{"formula": "Mg3BaTe4", "sg": "P4/mmm, no. 123", "xc": "MACE-MPA-0 (machine-learned potential)", "volume [Å³/atom]": 32.2}
{"formula": "RbLi2As", "sg": "Fm-3m", "xc": "HSE", "volume [Å³/atom]": 21.6}